1. FeI3Cl4 (space group No. 44): r²SCAN+U+rVV10 spacing between the uppermost valence band and the next one of like spin 0.01 eV
2. CeLa3O6 (space group No. 148): r²SCAN+U spacing between the uppermost valence band and the next one of like spin 0.20 eV
3. AuZnCuF6 (space group No. 15): r2SCAN meta-GGA spacing between the uppermost valence band and the next one of like spin 0.00 eV
4. CrIn2MnO6 (space group No. 1): r²SCAN+U spacing between the uppermost valence band and the next one of like spin 0.30 eV
5. MoAcO4 (space group No. 88): r²SCAN+U spacing between the uppermost valence band and the next one of like spin 0.06 eV
6. PuLa3O8 (space group No. 63): r2SCAN meta-GGA spacing between the uppermost valence band and the next one of like spin 0.00 eV
7. LiCa3FeO6 (space group R-3c): r²SCAN+U spacing between the uppermost valence band and the next one of like spin 0.01 eV
8. C12H24N2O6S2V (space group No. 1): r²SCAN+rVV10 spacing between the uppermost valence band and the next one of like spin 0.59 eV, energy offset to the valence-band maximum of the other spin channel 0.59 eV
9. VHfNaSe4 (space group No. 8): r²SCAN+rVV10 spacing between the uppermost valence band and the next one of like spin 0.02 eV
10. AmCeRa2O6 (space group No. 225): r2SCAN meta-GGA spacing between the uppermost valence band and the next one of like spin 0.04 eV
11. OsLi2CsCl8 (space group No. 2): r²SCAN+rVV10 spacing between the uppermost valence band and the next one of like spin 0.01 eV
12. RhAg2F8 (space group No. 12): r2SCAN meta-GGA spacing between the uppermost valence band and the next one of like spin 0.16 eV
13. Ca2FeWO6 (space group P-1): r²SCAN+U spacing between the uppermost valence band and the next one of like spin 1.15 eV
14. ferric arsenate (space group No. 74): r²SCAN+U spacing between the uppermost valence band and the next one of like spin 0.00 eV
15. CsPuTeO6 (space group Imma): r2SCAN meta-GGA spacing between the uppermost valence band and the next one of like spin 0.04 eV
16. Al3EuLaO7 (space group No. 4): r2SCAN meta-GGA spacing between the uppermost valence band and the next one of like spin 0.00 eV